1. Rb2NaAgTiSe4 (C222, #21): optB88-vdW electron effective mass 1.36 m₀
2. ScAlB2N4 (Pm): MS-PBEl electron effective mass 1.89 m₀
3. YSc2Al3N6 (P-3m1): rMS-RPBEl electron effective mass 0.35 m₀
4. ZrRhAs (F-43m, #216): LDA electron effective mass 0.31 m₀
5. SrCu2Se2 (P-3m1): HSE06 electron effective mass 0.15 m₀
6. Sr2AuP (R3m): MS2 electron effective mass 0.41 m₀
7. ScYTa2O8 (P2): N12 (remark: doubtful) electron effective mass 2.67 m₀
8. K5H4F (R-3m, #166): PBEsol electron effective mass 0.54 m₀